According to r²SCAN, Cd2ZnSSe2 (Cmc2_1, no. 36) (+1.2% axial strain in the [100] direction) has a hole effective mass (harmonic mean over directions) of 0.331 m0, an elastic strain energy of 0.508 meV per atom and a uniaxial stress (+ tensile, − compressive) of 0.665 GPa.
According to LDA (VWN), Kr (P6_3/mmc, no. 194) (at a pressure of 2 GPa) has a hole effective mass (harmonic mean over directions) of 1.512 m0.
According to PBEsol, ScBiO3 (Cc, no. 9) (under uniaxial strain of +1.5% in the [001] direction, other dimensions fixed) (remark: doubtful) has a hole effective mass (harmonic mean over directions) of 1.943 m0.
According to r²SCAN, CsKCuBrCl6 (P4/nmm, no. 129) has a hole effective mass (harmonic mean over directions) of 0.622 m0 and a total-energy difference E − E(ordered I-4m2) of -3.057 meV per atom.
At the rVV10 level, ordered Al0.5Ga0.5S (Cm, no. 8) (lattice parameters set to AlGaSe2 values) shows a hole effective mass (harmonic mean over directions) of 0.714 m0.
At the r²SCAN+D3(BJ) level, C4H10Se (P1, no. 1) shows a hole effective mass (harmonic mean over directions) of 3.878 m0.
At the AK13 level, monoclinic L-histidine (C6H9N3O2) shows a hole effective mass (harmonic mean over directions) of 5.004 m0.
At the rVV10 level, C16H11BrO (P2_1/c, no. 14) (at a pressure of 1 GPa) shows a hole effective mass (harmonic mean over directions) of 3.376 m0.
According to PBEsol, InGaS3 (P6_1, no. 169) ((0001) in-plane biaxial strain of -1%) (remark: doubtful: two programs disagree under PBEsol) has a hole effective mass (harmonic mean over directions) of 5.549 m0.
According to HSE06, ZnGa2SnO6 (R3, no. 146) (under uniaxial strain of +3% in the [11-20] direction, other dimensions fixed) (remark: doubtful) has a hole effective mass (harmonic mean over directions) of 2.281 m0.
According to HSE06, delafossite CuInO2 (R-3m) (+1.12% shear strain between [0001] and [11-20]) (remark: doubtful) has a hole effective mass (harmonic mean over directions) of 2.367 m0.
According to r²SCAN+D3(BJ), C10H6Se2 (P-1, no. 2) has a hole effective mass (harmonic mean over directions) of 2.097 m0.
According to TASK, CN (Pnnm) (at 4 GPa) has a hole effective mass (harmonic mean over directions) of 0.535 m0.
At the SOGGA11 level, Lu3NbO7 (Pnma, no. 62) shows a hole effective mass (harmonic mean over directions) of 1.506 m0.
At the PBEsol level, Mg4Zn3O7 (R-3m, no. 166) ((0001) in-plane biaxial strain of -3%, no out-of-plane cell relaxation) shows a hole effective mass (harmonic mean over directions) of 1.158 m0, an elastic strain energy of 24.64 meV per atom and a direction-averaged in-plane stress σip (positive for tension) of -14.40 GPa.
According to r²SCAN, Pb2MgSe3 (Immm, no. 71) ((001) in-plane biaxial strain of +3%, no out-of-plane cell relaxation) has a hole effective mass (harmonic mean over directions) of 0.238 m0, an elastic strain energy of 17.22 meV per atom and a direction-averaged in-plane stress σip (positive for tension) of 3.276 GPa.